Calculated properties

According to DFT (PBE), the tetragonal CoNi2Si6 (1 0 0) surface [I4/mmm] (slab thickness = 7.6 Å) has a DOS within ~0.2 eV of E_F of 0.268 states/eV per atom.
According to DFT (PBE), the tetragonal Cu2Pt (1 0 0) surface [I4/mmm] (slab thickness = 6.9 Å) has a DOS within ~0.2 eV of E_F of 0.467 states/eV per atom.
At the DFT (PBEsol) level, the orthorhombic AsNbPTa (0 1 0) surface [Imm2] (slab thickness = 5.1 Å) shows a DOS within ~0.2 eV of E_F of 0.965 states/eV per atom.
At the DFT-LDA level, Pt3S2Se4 [C2/m] (remark: doubtful) shows a DOS within ~0.2 eV of E_F of 0.201 states/eV per atom.
At the DFT (PBEsol) level, the tetragonal C2Hf2OTi (1 1 0) surface [I4/mmm] (slab thickness = 9.1 Å) shows a DOS within ~0.2 eV of E_F of 0.322 states/eV per atom.
According to DFT (PBE), the tetragonal CaP2Pd2 (1 0 0) surface [I4/mmm] (slab thickness = 6.2 Å) (remark: doubtful) has a DOS within ~0.2 eV of E_F of 0.394 states/eV per atom.
According to DFT (PBEsol), a film, in (11-20) orientation, of HfSn (~8 Å thick, outermost Hf replaced by Li) has a DOS within ~0.2 eV of E_F of 0.666 states/eV per atom.
At the DFT (PBEsol) level, the (110) surface of YScAs2 [P4/mmm] (8.4 Å film) (remark: doubtful) shows a DOS within ~0.2 eV of E_F of 0.096 states/eV per atom.
At the DFT (PBEsol) level, the tetragonal Li2Sn5 (1 0 0) surface [P4/mbm] (slab thickness = 15.2 Å) shows a DOS within ~0.2 eV of E_F of 0.346 states/eV per atom.
According to DFT (PBE), the (110) surface of B2 IrAl [Pm-3m] (8.5 Å film) has a DOS within ~0.2 eV of E_F of 0.417 states/eV per atom.
According to DFT (PBEsol), the B20 manganese monogermanide (0 0 1) surface (slab thickness = 7.0 Å) (remark: doubtful) has a DOS within ~0.2 eV of E_F of 0.741 states/eV per atom.
According to DFT-LDA, a film, in (110) orientation, of AlPt (≈13-Å-thick layer) has a DOS within ~0.2 eV of E_F of 0.355 states/eV per atom.